Calculated properties

crystal; space group; theory; result
CaCu5-type LaNi5; -; DFT-r2SCAN; "reflectance (450 nm) 56 %; reflectance (550 nm) 61 %; reflectance (633 nm) 63 %; reflectance (650 nm) 64 %"
intermetallic BaCaGa4; Immm; DFT-r2SCAN; "nearest neighbours (Ga–Ga) 2.49 Å; nearest neighbours (Ca–Ga) 3.45 Å; nearest neighbours (Ba–Ga) 3.47 Å"